| Crystal | Space group | Case | Functional | Remark | Result |
|---|---|---|---|---|---|
| cubic SiC | F-43m | gallium on the silicon sublattice at the C-core 90° Shockley partial dislocation, Burgers vector 1/6⟨112⟩, line along ⟨110⟩, glide plane (111), core structure: glide set, with the double-period reconstruction, one defect per 12.3 Å of line | dielectric-dependent r2SCAN hybrid on r2SCAN geometries | the same calculation in r2SCAN missed its lab check in Si | segregation energy to the dislocation for charge state -1, sign chosen so that positive means attraction 0.55 eV |
| wurtzite AlN | P6$_3$mc | lithium at the aluminum position, net spin 3 μB at charge +1 and 2 μB at charge 0, in a metastable form at charge 0 | HSE06 | the spin is unsure | configuration-coordinate difference ΔQ between the q = +1 and q = 0 equilibrium geometries 1.26 amu^½ Å; maximum atomic displacement between charge states +1 and 0 0.19 angstrom |
| HfN | Fm-3m | Os migration by the vacancy mechanism, on N's site, paired with a vacancy of N | RPBE on r2SCAN geometries | not checked against measurements; activation energies built on it missed their lab check | E$_m$ (3D) 2.90 eV; highest transition-state energy among the impurity hops, referenced to the ground-state impurity–vacancy complex 2.10 eV |
| tetragonal ZrSiO$_4$ | I4$_1$/amd | phosphorus at the silicon position, charge 0, spin 1/2, about Cs symmetry, nucleus: Zr with 8 O at 2.19 to 2.33 Å, with the most spin | HSE06 | this charge is never the stable one | site spin magnetisation (Voronoi-cell integration) 0.718 electrons; atomic s spin population ρ$_s$ (PAW sphere) 0.062 electrons; p-orbital spin population in the atom's PAW sphere -0.003 electrons; d-projected spin magnetization within the atom's PAW sphere 0.572 electrons; N$_f$↑ − N$_f$↓ in the atom's PAW sphere 0.001 electrons |
| cubic Mo$_3$Al | Pm-3n | suspended 0.64 nm diameter [110]-oriented nanowire, 15 atoms per repeat, as Al4Mo11 | RPBE on rescaled r2SCAN geometries | this method missed its lab check on elements' work functions | workfunction ϕ 3.57 eV |
| tetragonal WSi$_2$ | I4/mmm | niobium at the tungsten position, rich limits set by the pure elements or spontaneous vacancies, ignoring other compounds | PBEsol on r2SCAN geometries | not checked against measurements; may not be converged with the cell's size | Nb impurity formation energy in the W-rich limit, referenced to bulk Nb -0.50 eV; Nb impurity formation energy in the Si-rich limit, referenced to bulk Nb -1.84 eV |
| bare NiSi(010), in the setting Pnma, whose b is the shortest axis | - | C atom (in C4H9S; bonded to 3 H and C) of reacted BuSH (split into C4H9S (on Si) and H (on Si)), coverage 0.89 per nm² | r2SCAN ΔSCF on r2SCAN+rVV10 geometries | its lab check passed, but had no case like this; the thin slab distorts; the surface is metastable, as it has a lower form; other products may be lower; the hole is probably overscreened in this small cell | BE(C 1s) relative to the Fermi edge with single-line experimental calibration 285.07 eV |
| (-111) surface of monoclinic HfO$_2$, hydroxylated with 2.3 terminal and 2.3 bridging OH per nm² | - | reaction O-H* + InCl3 → O-InCl2* + HCl (first ligand exchange), 1.31 nm² cell | r2SCAN+rVV10 | - | d_In–O (newly formed bond, final state) 2.00 angstrom |
| anatase TiO$_2$(001) hydroxylated to 4.7 terminal OH groups/nm² | - | Ti atom (in Cl2HOTi; bonded to O and 2 Cl, and to 2 O of the surface) of the adsorbed product of the step O-TiCl3* + H2O → O-TiCl2(OH)* + HCl (earlier: TiCl4 binds at O-H and loses Cl as HCl), coverage 0.78 per nm² | r2SCAN+rVV10 | the real surface's full reconstruction is left out; the product may have lower forms | d_Ti-Cl 2.24 angstrom |
| amorphous Ga-Zn oxide (Ga:Zn = 1:1) | - | O atom (bonded to 1 Ga and 3 Zn; to 3 Zn without the defect; 3.10 Å from the defect) at an O vacancy holding two H (charge +2; as one H on metal and a hydroxyl; the missing O was bonded to 2 Ga and 1 Zn; nearest metals Zn at 1.7 Å, Ga at 1.8 Å, Ga at 3.0 Å, Ga at 3.1 Å and Ga at 3.6 Å) | r2SCAN | such values missed their lab check; a learned potential made the glass; includes a lasting rearrangement of the glass | ¹⁷O quadrupolar coupling constant C_Q -2.51 MHz; quadrupole asymmetry parameter η 0.79 |
| V_Si + 4 H near the Si$_3$N$_4$/Si(001) interface | - | 3.8 Å into the Si from interface 1 | HSE06 | one site in one model; the defect moves or rebonds away from this site; includes a wider rearrangement of the stack; the carrier is trapped on other atoms nearby; not checked against measurements | binding energy (positive if bound) relative to 4 separate atoms of interstitial H 8.5 Å into the Si (Fermi level at mid-gap of Si) 8.04 eV |
| Sb2Te3 | - | recoiling Sb atom, tetradymite structure, bonded to 6 Te, 140-atom cell at 0 K, at r2SCAN+rVV10's lattice, kicked about 3° off [000-1], 49° from pointing at a bonded neighbour, on a line that passes 2.3 Å from the Sb atom 4.0 Å ahead | r2SCAN molecular dynamics | not checked against measurements; from the kinematics of one head-on collision with a free atom | minimum xenon ion kinetic energy to reach the recoil threshold for any stable defect 5.52 eV; E$_{min}$ of electrons to transfer E$_d$ (any surviving defect) 246 keV |
| Ga_Mo defect in a free-standing 2H-MoSe$_2$ monolayer | - | - | r2SCAN+rVV10+SOC | such values missed their lab check | (-1/-2) double acceptor level above the valence band 1.63 eV; (-1/-2) double acceptor level below the conduction band -0.16 eV; position of the -1/-2 defect transition level relative to E$_{vac}$ -3.85 eV |
| HfZrO4 | Pc | C on O's site next to F on O's site, polar orthorhombic phase, Hf and Zr in alternate (001) planes, charge 0, spin 1/2, on the O site with 1 Hf and 2 Zr at a mean 2.11 Å and the O site with 2 Hf and 2 Zr at a mean 2.19 Å, about C1 symmetry, nucleus: Zr with 6 O at 2.04 to 2.32 Å and 1 C at 2.22 Å, 2.22 Å from the atom with the most spin | r2SCAN on HSE06 geometries | this charge is never the stable one; the isotropic part lacks core polarization; in a test radical the isotropic part was over 25% off the all-electron value | b(⁹¹Zr) (axial hf coupling, A∥ = a + 2b) -7.73 MHz |
| gas-phase oxidative addition Ir(hfac)(CO)$_2$ + SiH$_2$Cl$_2$ → IrH(SiHCl$_2$)(hfac)(CO)$_2$ | - | hfac: hexafluoroacetylacetonate | r2SCAN-D4//ωB97X-D3(BJ) | the same calculation in ωB97M-V missed its lab check on transition metals' reaction enthalpies | heat of reaction ΔH at 298 K -53.4 kJ mol⁻¹ |
| reaction MoCp2Cl2(g) + 5/7 (CH3)3CNH2(g) → Mo(s) + 16/7 CpH(g) + 5/7 CH3CN(g) + 2 HCl(g) | - | - | ωB97M-V with measured sublimation enthalpies | this method missed its lab check | 298 K reaction enthalpy 2.43 eV |
| Ge(100)-(2×1), with one SH and one H on each dimer, and every SH on the same side of the row | - | band of the S-H stretch of weakly hydrogen-bonded SH bonded to Ge (the higher in wavenumber of 2 such; one mode per cell) at the reacting site after the step S-H* + Hf(NMe2)4 → S-Hf(NMe2)3* + HNMe2, 1.3 nm² cell | rev-vdW-DF2 | not checked against measurements; the product may have lower forms | IR band intensity per simulation cell (electric field along the surface normal) 0.0 km/mol |
| wurtzite GaN | P63mc | Ir on Ga's site, charge 0, spin 1, about Cs symmetry, nucleus: Ga with 4 N at 1.93 to 1.95 Å, 3.15 Å from the atom with the most spin, mean of 2 alike | PBEsol on HSE06 geometries | - | ⁶⁹Ga nuclear quadrupole coupling eQV_zz/h -5.57 MHz; site spin magnetisation (Voronoi-cell integration) 0.022 electrons |
| OH-terminated m-ZrO$_2$(-111) (4.5 bridging OH nm⁻²) | - | surface O atom (bonded to H and Zr, and to Hf of the adsorbate; 0.2 Å above the adsorbate-free surface's top heavy atom) beside intact adsorbed Hf(MeCp)2Me(OMe), coverage 0.75 per nm² | r2SCAN ΔSCF on r2SCAN+rVV10 geometries | its lab check passed, but had no case like this | BE(O 1s) relative to E$_{vac}$ of the surface prior to adsorption (single-line experimental calibration) 535.83 eV; binding energy offset of the oxygen 1s photoemission peak from the substrate's own peak 1.16 eV; O 1s CLS in the initial-state approximation, relative to the substrate peak 0.37 eV; core-hole screening contribution to the O 1s BE shift relative to the substrate signal 0.79 eV |
| reaction Ru(hfac)2(CO)2* → Ru(hfac)(CO)2* + hfac* on Ru(0001) | - | hfac: hexafluoroacetylacetonate | RPBE//rev-vdW-DF2 | this method puts whole depositions too far uphill | energy of reaction with all species adsorbed separately -1.43 eV |
| amorphous multicomponent oxide with In, Ga and Zn cations in a mole ratio of 1:3:6 | - | O atom (bonded to 4 Zn at 1.95 to 2.09 Å), defect-free, quenched sample 5 | LAK on r2SCAN geometries | such values missed their lab check; a learned potential made the glass | ¹⁷O quadrupolar coupling constant C_Q 1.76 MHz |
| interstitial O near the interface of SiO2 on Si0.5Ge0.5(001) strained to Si | - | 3.7 Å into the amorphous SiO2 from interface 2, bonded to 1 O + 1 Si at charge 0, bonded to 2 Si at charge -2 | HISS | one site in one model; shallow levels aren't counted; its depth differs with its charge | equilibrium defect charge state across the full band gap of Si$_{0.5}$Ge$_{0.5}$ -2 e |
| oxygen vacancy (V_O) in the vicinity of the Al$_2$SiO$_5$/GaN(0001) interface | - | 2.5 Å into the amorphous Al2SiO5 from interface 2, the N face, (000-1), of GaN against Al2SiO5, at a site bonded to 1 Al + 1 Si | HSE06 | one site in one model | total spin moment in charge state +1 1 μ_B; d$_{min}$(Si-Al) across the vacancy, q = +1 2.88 angstrom; largest Hirshfeld atomic magnetic moment, on Al, in charge state +1 0.29 μ_B |
| outward migration of F at the Si-terminated (10-11) surface of hexagonal MoSi$_2$ | - | the most weakly bound atom of an adsorbed layer of 9.8 F atoms/nm² (7 per cell), with the others left on the surface, from its most stable site 2.15 to 4.3 Å deep to that up to 2.15 Å deep | r2SCAN+rVV10 on rescaled rev-vdW-DF2 geometries | not checked against measurements; metastable, as a structure with a displaced host atom lies lower | overall activation energy (no ZPE) 0.65 eV |